DFT results

initially clean Ru(0001) after adsorption of 4.0 H atoms per nm² (0.76 nm² slab cell) was studied in r2SCAN+rVV10 (remark: from a provisional projection), where its mean H–Ru pair ICOHP at the fcc adsorption site (added H coordinated by 3 Ru) equals -1.60 eV and its ICOBI_avg(H–Ru) for fcc-hollow H adatoms each bound to 3 Ru equals 0.23.

RuAl(110) + 23.9 H/nm² (adsorbed on the bare surface) (1.00 nm² slab cell) was studied in r2SCAN+rVV10 (remark: from a provisional projection; r2SCAN+rVV10's magnetism here may be an artefact), where its mean H-Ru ICOHP for added H bonded to 1 Ru equals -3.16 eV and its mean hydrogen–ruthenium bond order (ICOBI) for added hydrogen bound to 1 Ru equals 0.56.